{"formula": "D022 TaPd3", "sg": "I4/mmm", "case": "at 300 K", "xc": "r2SCAN", "cubic forces at classical thermal displacements percent of harmonic": 15, "four phonon percent of heat carrying phonons scattering": 11, "tunnelling percent of conductivity": 1}
{"formula": "Y15HfO24", "sg": "C2, monoclinic", "xc": "r2SCAN", "formation energy [eV/atom]": -3.82}
{"formula": "Ga7S10", "sg": "R32, rhombohedral", "xc": "r2SCAN", "static dielectric constant": 8.5}
{"formula": "KZnAs", "sg": "P63/mmc, hexagonal", "xc": "r2SCAN+rVV10", "formation energy [eV/atom]": -0.59}